| compound | space group | system | theory | remark | top optical phonon [cm-1] |
|---|---|---|---|---|---|
| Al1 Bi2 In1 | R3m, No. 160 | - | PBEsol | without LO-TO splitting | 279 |
| K2 Pb1 Sb2 Sn1 | P3m1, No. 156 | lattice fixed to that of K2PbSnAs2 | r²SCAN | without LO-TO splitting | 198 |
| Sr2NiCuP2 | P-6m2 | - | SevenNet-l3i5 (machine-learned potential) | without LO-TO splitting | 261 |
| GaAlB2P4 | Pm | - | PBE0 | without LO-TO splitting | 741 |
| Al3 As2 B2 P3 | R3m, No. 160 | -1.5% equibiaxial strain in (0001) | r²SCAN | without LO-TO splitting | 743 |
| Ca1 Ru2 Si2 Y1 | P4mm, No. 99 | - | PBEsol | without LO-TO splitting | 361 |
| Ge1 Mg2 Se6 Si1 | R3, No. 146 | - | PBEsol | without LO-TO splitting | 339 |
| Br1 Cl2 I1 | P-1, No. 2 | under 4 GPa | LDA | without LO-TO splitting | 304 |